Formula & Space group & Method & Remark & Net magnetic moment [μB per atom] \\
\hline
La4Nb6O19 & I222 & DFT-r2SCAN & - & 0.00 \\
CaSiF6 & Pn-3 & DFT-r2SCAN & - & 0.00 \\
CsCu2Al3O6 & P21/m & DFT-r2SCAN & - & 0.00 \\
RbNaSn2O2F6 & Pnma & DFT-HSE06 & - & 0.00 \\
Ba4Sr8Ca4LaAsS16 & I4/m & r2SCAN+rVV10 & - & 0.00 \\
Th7Co4Ge2Si7 & Pm & DFT-r2SCAN & - & 0.00 \\
NaCaAu2As2 & P-6m2 & DFT-r2SCAN & - & 0.00 \\
cubic nickel(II) oxide & - & DFT-r2SCAN & - & 0.00 \\
TaVO5 & Pnma & r2SCAN+U+rVV10 & - & 0.00 \\
MgCdBe2S4 & C2221 & DFT-r2SCAN & - & 0.00 \\
Pb2NiF6 & P42/ncm & r2SCAN+U & - & 0.00 \\
BaCu2Al & R-3m & DFT-r2SCAN & - & 0.00 \\
PdGa2 & Im-3m & DFT-r2SCAN & - & 0.00 \\
Na2H4TeO6 & C2/m & r2SCAN+rVV10 & - & 0.00 \\
Sr2Cu2ZrSe5 & C2/m & DFT-HSE06 & - & 0.00 \\
V3Se3I & P3m1 & r2SCAN+D4 & the magnetic order is undecided & 0.00 \\
orthorhombic germanium monosulfide & Pnma & HSE06+D3 & - & 0.00 \\
CaNb2O6 & Pnma & DFT-r2SCAN & - & 0.00 \\
NaZrPd6 & P4/mmm & DFT-r2SCAN & - & 0.00 \\
Nd12Pt7In & I4/mcm & DFT-r2SCAN & 4f moments left out & 0.00 \\
BaCd4Al12Se9S12 & Pmn21 & r2SCAN+rVV10 & - & 0.00 \\
WMoO6 & P21/m & r2SCAN+U+rVV10 & - & 0.00 \\
Sr10As2Se7 & P21/c & DFT-r2SCAN & - & 0.00 \\
Sr2Ca4Zn2As2Se5 & R-3m & r2SCAN+rVV10 & - & 0.00 \\